## MoPt2 (Cmcm, orthorhombic)
DFT (r2SCAN) results
lattice constant a: 8.326 Å
unit cell dimension b: 4.829 Å
lattice parameter c: 4.525 Å

## Al5Cu2Ni3 (Cmmm, orthorhombic)
DFT (r2SCAN) results
lattice constant a: 4.072 Å
unit cell dimension b: 20.42 Å
lattice parameter c: 2.924 Å
crystal density: 5.983 g/cm³
average distance from each atom to its closest neighbor: 2.469 Å
minimum distance between any two atoms: 2.451 Å

## TiNbMo (P3m1), Ta substituting for Mo, 1 in 9
DFT (r2SCAN) results
lattice constant a: 4.516 Å
lattice parameter c: 2.852 Å
⟨d⟩ from the doped site to its 8 NNs: 2.818 Å
lattice volume change on a per-atom basis: 0.636 %

## AlAs2In5P4 (Pm, monoclinic), Al-site Cd, on 1 of 4 sublattice sites
DFT (r2SCAN) results
lattice constant a: 5.920 Å
unit cell dimension b: 4.176 Å
lattice parameter c: 12.54 Å
⟨d⟩ from the doped site to its 4 NNs: 2.589 Å
lattice volume change on a per-atom basis: 0.821 %